Crystal  Space group  System  Method  Remark  Result
amorphous In-Zn oxide (In:Zn = 2:1)  -  O atom (bonded to 4 In and 1 Zn; to 3 In and 1 Zn without the defect; 3.74 Å from the defect) at an O vacancy (charge +2; the missing O was bonded to 3 In; nearest metals In at 2.4 Å, In at 2.5 Å, Zn at 2.8 Å, In at 3.2 Å and In at 3.4 Å)  r2SCAN meta-GGA  not checked against measurements; a learned potential made the glass; without the cell's charged background, about 0.2 eV higher per unit of positive charge; with the core hole its sign may differ  initial-state O 1s core-level shift (CLS) from the mean O binding energy in the defect-free film 0.06 eV; initial-state O 1s core-level shift (CLS) from the same atom's binding energy in the pristine structure 0.17 eV
α-cristobalite SiO2(101) surface with 4.9 single silanol groups per nm²  -  band of the bend of OH bonded to Si (the 2nd highest in wavenumber of 3 such; 2 modes per cell) at the reacting site after the step Si-O-H* + HfCl4 → Si-O-HfCl3* + HCl (earlier: SiCl4 binds at O-H and loses Cl as HCl, then H2O replaces the grafted group's Cl with OH, releasing HCl (three times)), supercell cross-section 1.6 nm²  rev-vdW-DF2  such values missed their lab check in r2SCAN+rVV10; the product may have lower forms  intensity-weighted band center in the harmonic approximation 1016 cm⁻¹
hexagonal La2O3  P-3m1  Zr dopant on a La site, charge 0, spin 1/2, about Cs symmetry, nucleus: La with 7 O at 2.32 to 2.79 Å, 3.72 Å from the atom with the most spin  PBEsol on HSE06 geometries  this charge is never the stable one  atomic spin population (Voronoi partitioning) 0.012 electrons
reaction Ru(CH2CHCH2)2(cod)* → Ru(CH2CHCH2)(CH2CCH2)(cod)* + H* on Ru(0001) precovered with 7.5 NH per nm²  -  1.59 nm² cell, cod: 1,5-cyclooctadiene  r²SCAN+rVV10//rev-vdW-DF2  the same calculation in rev-vdW-DF2 missed its lab check on clean surfaces' barriers; the layer has a lower arrangement that the search missed; it binds differently on the clean surface  transition-state energy relative to that on the clean surface, both referenced to the gas phase 0.94 eV
aqueous conversion of [Sc(C6H5O7)(OH)(H2O)3]⁻ (distorted capped trigonal prismatic, singlet, ligand bound by 1 alcohol OH and 2 carboxyl O, protonated at coordinated alcohol O) to [Sc(C6H5O7)(OH)(H2O)2]⁻ (octahedral, singlet, ligand bound by 1 alcohol OH and 2 carboxyl O, protonated at coordinated alcohol O)  -  balanced by liquid water; ligand, in any protonation state: citrate  LC-ωPBE-D3(BJ)/SMD//B3LYP-D4 with no outer waters  not checked against measurements  standard Gibbs free energy change at 25 °C -20.3 kJ mol⁻¹
α-Al2O3  R-3c  Ge on Al's site next to Si on Al's site, charge +1, spin 1/2, about C1 symmetry, nucleus: O with 3 Al at 1.84 to 1.94 Å and 1 Ge at 2.14 Å, 2.14 Å from the atom with the most spin  DD-PBE0 on HSE06 geometries  this charge is never the stable one  a_iso(¹⁷O) -72.5 MHz; anisotropic ¹⁷O hyperfine coupling constant b (A∥ = a + 2b) -12.9 MHz; ¹⁷O quadrupole coupling constant 2.50 MHz; atomic spin population (Voronoi partitioning) 0.078 electrons
amorphous In-Zn-O with In:Zn = 1:1  -  O atom (bonded to 2 In and 2 Zn; 3.18 Å from the defect) at interstitial H (charge -1; as H on metal; nearest metals In at 1.9 Å, In at 2.0 Å, In at 2.6 Å, In at 3.2 Å and In at 3.5 Å)  r2SCAN meta-GGA  not checked against measurements; a learned potential made the glass; usually not the lowest form at this charge; without the cell's charged background, about 0.2 eV higher per unit of positive charge; with the core hole its sign may differ  initial-state O 1s core-level shift (CLS) from the mean O binding energy in the defect-free film -0.12 eV; initial-state O 1s core-level shift (CLS) from the same atom's binding energy in the pristine structure -0.01 eV
entrance-channel complex of the protolysis PtCl2(CO)2(g) + CH3C(O)OH(g) → Pt(CH3C(O)O)Cl(CO)2(g) + HCl(g)  -  in the singlet electronic state  PW6B95-D3(BJ)//ωB97X-D3(BJ)  not checked against measurements  relative enthalpy at 298 K (vs. separated reactants) -34.2 kJ mol⁻¹
bare Pt(111)  -  ordered monolayer of the phosphonic acid C12H24F3O3P (R-PO(OH)2 → RPO3H* + ½ H2, R = 12,12,12-trifluorododecyl)  r²SCAN+rVV10 on rev-vdW-DF2 geometries  not checked against measurements; a small difference, which magnifies errors  ΔE_rxn per additional molecule for a coverage change from 3.75 to 4.28 nm⁻² (exothermic if negative) -1.9 eV
monoclinic HfO2  P21/c  C on O's site next to Ta on Hf's site, charge -2, spin 1/2, on the O site with 4 Hf at a mean 2.20 Å, about C1 symmetry, nucleus: Hf with 7 O at 2.05 to 2.27 Å, 3.4 Å from the atom with the most spin  DD-PBE0 on HSE06 geometries  hardly checked against measurements for such a metal; the isotropic part lacks core polarization  A_iso(¹⁷⁷Hf) 8.75 MHz; ¹⁷⁷Hf dipolar HFC A_dip (A∥ = A_iso + 2A_dip) -0.30 MHz
AlN  -  complex of a Ge dopant on an Al site and a Sc dopant on an Al site, charge -1, atom: Sc with 4 N at 1.99 to 2.14 Å, part of the defect  r2SCAN meta-GGA  -  ground-state q_Bader(Sc) 1.83 e
O/Mo(110) (2×1), 0.5 ML in threefold hollow sites  -  band of the antisymmetric N-H stretch of NH2 bonded to Mo and N (one mode per cell) at the reacting site after the step N2H4 → NHNH2* + H* (N2H4 dissociates at a bond to H), supercell cross-section 1.1 nm²  GGA-PBEsol  not checked against measurements; the product may have lower forms  infrared intensity per cell for polarization perpendicular to the surface 0.5 km/mol
4H-SiC  P6_3mc  complex of a B dopant on a Si site and a Mg dopant on a Si site, 4H polytype, charge -1, spin 1, on the quasi-cubic site of Si and the quasi-cubic site of Si, about C1 symmetry, nucleus: B with 4 C at 1.67 to 1.78 Å, part of the defect, 1.67 Å from the atom with the most spin  DD-PBE0 on HSE06 geometries  the ground state is unsure  a_iso(¹¹B) -9.53 MHz; dipolar hyperfine coupling T of ¹¹B (A∥ = a_iso + 2T) 0.88 MHz; atomic spin population (Voronoi partitioning) 0.002 electrons
gaseous TaCl(NMe2)  -  name: chloro(dimethylamido)tantalum  G0W0@ωB97X-D3(BJ)//ωB97X-D3(BJ)  not checked against measurements; a ground state's spin is unsure; spin-contaminated  binding energy of occupied level 7 counted down from the HOMO, degenerate levels counted once 13.0 eV; binding energy of occupied level 8 counted down from the HOMO, degenerate levels counted once 14.0 eV; binding energy of occupied level 9 counted down from the HOMO, degenerate levels counted once 14.7 eV; binding energy of occupied level 10 counted down from the HOMO, degenerate levels counted once 15.9 eV; binding energy of occupied level 11 counted down from the HOMO, degenerate levels counted once 16.3 eV; binding energy of occupied level 12 counted down from the HOMO, degenerate levels counted once 16.6 eV
lone P ad-atom on Rh(100)  -  -  transition-state theory on RPBE with r²SCAN+rVV10's prefactor  the same calculation in r2SCAN+rVV10 missed its lab check on barriers  Γ_hop per path in the easiest direction at 25 °C 7.2e-10 s⁻¹; Γ_hop per path in the easiest direction at 100 °C 1.8e-05 s⁻¹; Γ_hop per path in the easiest direction at 250 °C 1.9 s⁻¹; Γ_hop per path in the easiest direction at 400 °C 1200 s⁻¹
amorphous phase of In-Ga-Zn-O with 3:1:2 cation stoichiometry  -  O atom (bonded to 1 In and 2 Ga; 3.63 Å from the defect) at two interstitial H from a split H2 (charge 0; as one H on metal and a hydroxyl; the metals nearest to either H are Zn at 1.6 Å, Zn at 1.9 Å, Ga at 2.3 Å, Zn at 2.5 Å and In at 2.7 Å)  r2SCAN meta-GGA  such values missed their lab check; a learned potential made the glass; includes a lasting rearrangement of the glass  nuclear quadrupole coupling constant C_Q of ¹⁷O 5.62 MHz; quadrupolar asymmetry parameter η_Q 0.35
HCN on Al/Cu-terminated θ-CuAl2(101)  -  -  rev-vdW-DF2  this method missed its lab check  adsorbate binding energy (negative = attractive) -1.49 eV; E_form (ref. CH4(g), NH3(g), H2(g)) 1.72 eV
oxygen vacancy with 2 nearby Hf replaced by 2 Y, near the interface of monoclinic HfO2(001) with amorphous SiO2  -  distance to interface 1 = 0.7 Å, in m-HfO2  HSE06 hybrid DFT  one site in one model  M_tot (spin) for charge state -2 0.00 μB
bixbyite In2O3  Ia-3  complex of a Zn dopant on an In site and the In vacancy, at In sites with 6 O neighbors (average 2.18 Å) and 6 O neighbors (average 2.19 Å), spin moment 4 μB in the +2 charge state and 3 μB in the +1 charge state  r2SCAN meta-GGA  the same atoms are lower as another defect; the spin is unsure; one charge would lose its carrier to a band; such energies were too low in their lab check  vertical transition energy for radiative electron capture, initial charge state +2 1.48 eV
gas-phase abstraction reaction of Br atoms with AlH(CH3)2 to give Al(CH3)2 and HBr  -  -  collision-limit rate theory on r²SCAN-D4//ωB97X-D3(BJ)  no saddle was found, and the real rate may be far lower; the pair may be trapped as a complex  upper limit to log₁₀ k at 100 °C (high-pressure limit, k in cm³ molecule⁻¹ s⁻¹) -9.4; upper limit to log₁₀ k at 200 °C (high-pressure limit, k in cm³ molecule⁻¹ s⁻¹) -9.4; upper limit to log₁₀ k at 300 °C (high-pressure limit, k in cm³ molecule⁻¹ s⁻¹) -9.3; upper limit to log₁₀ k at 400 °C (high-pressure limit, k in cm³ molecule⁻¹ s⁻¹) -9.3
vapor-phase conversion of MoO2F2 and SiH2I2 into MoO2FI and SiH2FI by exchange of ligands  -  -  ωB97X-D3(BJ)  -  r(Mo–F) of the reacting bond in the first reactant 1.84 Å; Mayer bond order of the reacting Mo-F bond in the first reactant 0.82; Hirshfeld partial charge on the Mo atom of the first reactant 1.10 e; bond distance d(Si–I) (reactant 2, reacting bond) 2.41 Å; MBO of the reacting Si–I bond in reactant 2 1.18; Hirshfeld charge on Si in the second reactant 0.24 e
an N vacancy with added Cl near the interface of Si3N4 on the polar faces of Al0.25Ga0.75N  -  1.2 Å into the amorphous Si3N4 from interface 1, the metal face, (0001), of Al0.25Ga0.75N against Si3N4  HSE06 hybrid DFT  one site in one model; shallow levels aren't counted; includes a wider rearrangement of the stack  equilibrium charge state with E_F = E_VBM of Al0.25Ga0.75N 2 e; stable charge state for the Fermi level at the Al0.25Ga0.75N conduction band minimum 0.00 e
clean GaN(10-10) surface  -  ordered monolayer of the phosphonic acid C12H11O3P (R-PO(OH)2 → RPO3H* + H*, R = biphenyl-4-yl, H* on a surface anion), 3.04 molecules per square nanometre, with 1 in the computational cell  rev-vdW-DF2  this kind of calculation missed its lab check; protons moved, so the layer isn't quite the equation's product  monolayer height, measured from the uncoated surface's highest atom to the molecules' highest atom with H omitted 9.0 Å
HfZrO4  Cmmm  Cd dopant on a Zr site, at the chemical-potential limit giving the lowest formation energy, Δμ(Cd) = -1.42 eV, Δμ(Zr) = -9.04 eV (elemental references)  r²SCAN with HSE06 band edges  the host itself is unstable; the chemical potentials are unsure; not checked against measurements  formation energy in the +1 charge state with the Fermi level at the valence band maximum 3.47 eV; formation energy in the -1 charge state with the Fermi level at the valence band maximum 4.49 eV; formation energy in the -2 charge state with the Fermi level at the valence band maximum 5.33 eV; formation energy for E_F in the middle of the band gap 0.03 eV
amorphous phase of In-Ga-Zn-O with 1:1:4 cation stoichiometry  -  Zn atom (neighbours O at 1.92, 1.93, 1.99 and 2.11 Å; nearest metal Zn at 2.91 Å; 2.34 Å from the defect) at interstitial H (charge +1; as a hydroxyl; nearest metals Zn at 2.3 Å, Ga at 2.6 Å, Ga at 2.7 Å, In at 2.9 Å and Zn at 2.9 Å)  r2SCAN meta-GGA  such values missed their lab check; a learned potential made the glass  zinc-67 quadrupolar coupling C_Q 24.1 MHz; quadrupolar asymmetry parameter η_Q 0.54
β-Si3N4  P6_3/m  Sr dopant on a Si site, q = -2, Sr relaxed off-site to a vacancy–interstitial-like geometry, no electron–phonon scattering, defect density 1e20 cm⁻³  r²SCAN + T-matrix and Boltzmann transport  this method missed its lab check on dopants that give free carriers; the defect's scattering is probably a little low; this method makes the pure crystal's conductivity far too high  ⟨τ_ph-def⁻¹⟩ at 2 THz 3.7 ns⁻¹; ⟨τ_ph-def⁻¹⟩ at 3 THz 90 ns⁻¹; ⟨τ_ph-def⁻¹⟩ at 4 THz 150 ns⁻¹; ⟨τ_ph-def⁻¹⟩ at 6 THz 170 ns⁻¹; ⟨τ_ph-def⁻¹⟩ at 8 THz 240 ns⁻¹; ⟨τ_ph-def⁻¹⟩ at 12 THz 200 ns⁻¹
tetragonal InAlP2  P-4m2  Zn dopant on an In site  r2SCAN meta-GGA  -  Bader charge on Zn for defect charge state q = 0 0.67 e; Bader charge on Zn for defect charge state q = -1 0.68 e
a-SiBCN containing 8 at.% H (Si28B24N54C8H10 cell)  -  one NO molecule, at one cell's bottleneck, in a ring of 8 Si, 3 B and 11 N atoms, centred 1.95 Å from the nearest atom of the undisturbed glass, closest contact O to H 2.00 Å  r²SCAN+rVV10  not checked against measurements; the glass is a bond-switching model; the search can miss sites where the gas takes an electron or reacts; for the intact gas, which may also react with the glass  permeation barrier (highest point on the lowest-barrier path through the glass, relative to the free gas) 0.68 eV; ZPE correction to the activation energy of permeation 0.05 eV
bismuth interstitial in amorphous Ni50Ta50  -  largest-void insertion with ionic relaxation, mean of the per-site values  r2SCAN meta-GGA  a learned potential made the glass  q_Bader(Bi) at the lowest-barrier saddle point -0.31 e; Bader volume of Bi at the saddle point of the lowest-barrier hop 21.2 Å3; magnetic moment of Bi at the saddle point of the lowest-barrier hop 0 μB; first-neighbor distance of Bi at the saddle of the hop with the lowest activation energy 2.49 Å
otherwise clean Si(001)-2×1, with its top layer of Ge  -  reaction CH2* → CH* + H* (decomposition of an adsorbed fragment; the group's H moves to a surface Ge atom that is two bonds from its site) bridging the two atoms of one dimer (Ge and Ge), 2.36 nm² cell  RPBE//r²SCAN+rVV10  r2SCAN+rVV10 missed its lab check on barriers  activation energy 2.61 eV; reverse barrier height 1.23 eV
reaction Ni(CH2CHCH2)(Cp)* → Ni(cyclo[CCHCHCHCH])(CH2CHCH2)* + H* on Al-terminated Ni2Al3(10-11)  -  -  RPBE//rev-vdW-DF2  the path may rise further; only an estimate, as no saddle converged  E_TS − E_IS, with the adsorbed reactant as initial state 0.24 eV; apparent activation barrier, referenced to the gas-phase reactant -0.14 eV
amorphous In-Zn oxide (In:Zn = 1:5)  -  O atom (bonded to 1 In and 3 Zn; 2.28 Å from the defect) at interstitial H (charge +1; as a hydroxyl; nearest metals Zn at 2.4 Å, Zn at 2.4 Å, Zn at 2.5 Å, Zn at 2.8 Å and Zn at 2.8 Å)  LAK on r²SCAN geometries  such values missed their lab check; a learned potential made the glass  nuclear quadrupole coupling constant C_Q of ¹⁷O -2.64 MHz